Computed values

DFT-r2SCAN gives the (001) surface of MnZrS3 [P21/m] (14.4 Å film) a surface energy of 0.47 J/m². DFT-r2SCAN predicts that a neutral vacant platinum site (Va_Pt) (site 1 of 4) in intermetallic Sc₂CrPt₉ [P4/mmm] (calculated in a cell of 24 atoms) has a mean outward shift of the defect site's first shell of neighbours of -0.045 Å and a largest shift of a host atom of 0.074 Å. DFT-r2SCAN gives iridium platinum nickel silicide (Ir₃PtNi₄Si₈) [Pm] a lattice constant a of 5.352 Å, a lattice constant b of 3.387 Å and a lattice constant c of 11.68 Å. DFT-r2SCAN predicts that a neutral vacant molybdenum site (Va_Mo) (next to 12 Fe, 1 Mo and 3 Ru) in intermetallic Mo₃RuFe₈ [P3m1] (pure-element reservoirs, 36-atom supercell) has a formation energy of 3.08 eV. PET-OMAD-S (machine-learned potential) gives a neutral Sc vacancy (next to 1 Ga, 4 Ru, 6 Sc and 3 Sn) in Sc4Ru2GaSn [R-3m] (32-atom cell, from the pure elements) a formation energy of 1.58 eV. HISS+SOC gives the (110) face of S1 Sc5 Se4 [I4/m] (slab thickness = 12.0 Å) a theoretical band gap of 0.00 eV. r²SCAN+SOC gives the (101) face of intermetallic Ta₃WRu₂ [P4/mmm] (slab thickness = 6.0 Å) (remark: doubtful: it includes the strain energy of another functional's geometry) a surface energy of 3.33 J/m². PBEsol+DMFT gives NbW3C4 [Fmm2] a theoretical band gap of 0.00 eV. SevenNet-l3i5 (machine-learned potential) gives the (110) face of intermetallic Co₅Pd [P4/mmm] (slab thickness = 7.2 Å) a surface energy of 2.25 J/m². DFT-PBEsol gives a substitutional lead impurity at the silver site (Pb_Ag) in rubidium silver zinc selenide (RbAgZnSe₂) [C2/m] (sublattice concentration 1/6) a substitution energy of 0.80 eV. DFT-HSE06 gives the (110) surface of BaSn2Te3 [Pmc21] (4.1 Å film) a mean distance to the nearest neighbour of 2.989 Å, a distance between the film's outermost nuclei of 3.216 Å and a shortest distance between two atoms of 2.846 Å. DFT-PBEsol gives a substitutional tungsten impurity at the molybdenum site (W_Mo) (next to 2 Mo and 6 Ta) in intermetallic Ta₅Mo₃ [Pmm2] (sublattice concentration 1/12) a density of states within about 0.4 eV of the Fermi level of 0.870 states/eV per atom. DFT-PBEsol predicts that La substituting for Ta in M-type GdTaO4 [C2/c] (1 in 4) (remark: doubtful) has a substitution energy of 4.05 eV. DD-r²SCANH gives Mg2 Se1 Te1 [R3m] a theoretical widest gap near the Fermi level of 3.400 eV and a theoretical gap between filled and empty levels of 3.400 eV. HSE06+D3 predicts that a 2D sheet of S1 Sb2 Se2 [R3̄m] (1-layer) has a mean distance to the nearest neighbour of 2.787 Å, a height between the outermost atoms of 6.626 Å and a lattice constant a of 3.957 Å. r²SCAN+rVV10 predicts that AlGeTe3 [Cmc21] has a formation energy of -0.22 eV per atom. DFT-PBEsol predicts that a neutral aluminum-on-indium antisite (Al_In) in indium gallium aluminum phosphide (InGa₂Al₃P₆) [P3m1] (pure-element reservoirs, 48-atom supercell) has a formation energy of -0.98 eV. DFT-HSE06 gives Ag1 La2 Li1 O2 Se2 [P4̄m2] a theoretical band gap of 3.00 eV. DFT (LDA) predicts that Cu substituting for Si in Mn5Si3-type Zr5Si3 [P63/mcm] (1 in 12) has a density of states within about 0.4 eV of the Fermi level of 0.620 states/eV per atom. DFT-r2SCAN predicts that the (110) face of intermetallic Zr₂NbAu [P4/mmm] (slab thickness = 4.8 Å) has a mean distance to the nearest neighbour of 2.763 Å, a distance between the film's outermost nuclei of 2.544 Å and a shortest distance between two atoms of 2.732 Å. DFT-r2SCAN gives Al3 B2 N4 P1 [Imm2] a mean distance from Al to its 3 nearest neighbours of 1.934 Å. MS-B86bl predicts that intermetallic Ru₅Rh₃Pt₂ [P3m1] (remark: doubtful: it includes the strain energy of another functional's geometry) has a formation energy of 0.01 eV per atom. DFT-r2SCAN gives the (101̄0) face of indium gallium germanide (In₃Ga₄Ge₂) [P6̄2m] (slab thickness = 18.8 Å) a work function of 4.14 eV. MACE-MPA-0 (machine-learned potential) predicts that nickel germanide (Ni₅Ge) [Cmme] has a lowest optical phonon at the zone centre (negative if imaginary) of 79.38 cm⁻¹. HSE06+D3(BJ) predicts that a 2D sheet of Pt4 S3 Se3 Te2 [Cm] (2-layer slab) has a theoretical smallest direct gap of 0.762 eV. SevenNet-0 (machine-learned potential) predicts that yttrium bismuth sulfide (Y₃Bi₂S) [P3̄m1] has a volume of 27.8 Å³ per atom. DFT-PBEsol predicts that a slab model of the (110) surface of intermetallic Ta₂NbRu₂Cu (~8 Å thick, outermost Ru replaced by Co) has a work function of 4.19 eV. DFT-PBEsol predicts that rubidium sodium mercury bromide (RbNaHg₂Br₆) [R3̄] has a volume of 36.3 Å³ per atom. DFT-r2SCAN gives SrPb3 [Pm-3m] a bulk modulus of 40 GPa. DFT-PBEsol gives titanium molybdenum tantalum carbide (TiMoTaC₃) [C2/m] a volume of 10.3 Å³ per atom. HSE12s gives the (110) face of hafnium tantalum tungsten carbide (HfTa₃WC₅) [I4mm] (slab thickness = 8.9 Å) (remark: doubtful: it includes the strain energy of another functional's geometry) a surface energy of 1.55 J/m². HSEsol predicts that the (10-10) surface of CoAlF6 [R-3] (4.3 Å film) (remark: doubtful: the cells may differ in a second way, such as a distortion that only some of them made, so their differences needn't come from the stated change) has a theoretical band gap of 3.43 eV.